Simulation summary

| compound | symmetry | theory | remark | result |
|---|---|---|---|---|
| monoclinic CuAgGa2S3Te | Cm | r²SCAN | doubtful: two programs disagree under PBEsol | volume 21.9 Å³/atom |
| orthorhombic AgAu2Al3In | Amm2 | mBEEF | - | density of states within about 0.4 eV of the Fermi level 0.366 states/eV per atom |